Compound & Space group & System & Method & Remark & Result \\
\hline
Sc2Se & I4/mmm, no. 139 & - & PET-OMAD-S (machine-learned potential) & - & lowest optical phonon at the zone centre (negative if imaginary) 109.4 cm⁻¹ \\
Ga4InPSb4 & R3m, no. 160 & - & HSE06 & - & calculated band gap 0.0 eV \\
Co8N & Fm-3m, no. 225 & - & r²SCAN & without LO-TO splitting & top optical phonon 507 cm⁻¹ \\
Ga2NbMg & P4/mmm, no. 123 & - & TASK & - & density of states within about 0.2 eV of the Fermi level 0.398 states/eV per atom; mean Fermi velocity 6.582 10⁵ m/s \\
SnTiS4 & P-3m1, no. 164 & +1.5% isotropic strain within the (0001) plane & rev-vdW-DF2 & - & calculated smallest direct gap 0.453 eV \\
tungsten carbide & Cmcm, no. 63 & in the unit cell of WB & r²SCAN & - & density of states within about 0.2 eV of the Fermi level 0.403 states/eV per atom; mean Fermi velocity 6.401 10⁵ m/s \\
W2Pt & I4/mcm & - & LDA & - & density of states within about 0.2 eV of the Fermi level 0.645 states/eV per atom \\
W2CaBaO8 & I-4, no. 82 & - & PBEsol & - & birefringence (extraordinary less ordinary index) 0.009 \\
CdZn4Se5 & R3m & -2.25% biaxial strain in the (0001) plane, other dimensions held & r²SCAN & without LO-TO splitting & top optical phonon 253 cm⁻¹ \\
Ga2CoNb & P4/mmm, no. 123 & -3% strain along [100], no Poisson relaxation & MACE-MPA-0 (machine-learned potential) & without LO-TO splitting & top optical phonon 247 cm⁻¹ \\
GaMg & Cmcm, no. 63 & - & MS0 & - & density of states within about 0.2 eV of the Fermi level 0.345 states/eV per atom; mean Fermi velocity 10.31 10⁵ m/s \\
BiAl2Se & R-3m, no. 166 & - & rev-vdW-DF2 & - & density of states within about 0.2 eV of the Fermi level 0.376 states/eV per atom; shear modulus (Hill average) 24.46 GPa; Young's modulus (Hill average) 63.76 GPa; elastic constant C11 84.58 GPa; elastic constant C12 37.49 GPa; elastic constant C13 40.21 GPa \\